r2SCAN+SOC gives the (100) Rb2CaCl2I2 surface in I4/mmm (d_slab = 8.0 Å) (remark: doubtful: it includes the strain energy of another functional's geometry) a surface energy of 0.2 J/m².
vdW-DF-C09 gives TaMo10 in C2/m (remark: doubtful: it includes the strain energy of another functional's geometry) a formation energy of 0.0 eV per atom.
GGA-PBEsol predicts that the (100) In3Al2P5 surface in C2 (d_slab = 4.5 Å) has an ionization energy of 5.5 eV.
r²SCAN gives the (100) CoGe surface in Pnma (d_slab = 13.4 Å) (remark: doubtful: the cells may be in different spin or electronic states, so their differences needn't come from the stated change) a magnetic moment of 0.5 μB per atom.